DFT results

AlN:Mg,Hf (16.7 and 16.7 cat%, respectively), layered hexagonal structure with the layers fixed flat, clamped to the wurtzite phase's (0001) plane at +1% biaxial strain, one quasi-random Al32Mg8Hf8N48 cell by LDA (remark: not checked against measurements) -> unit-cell dimension a 3.251 Å, c lattice parameter 4.406 Å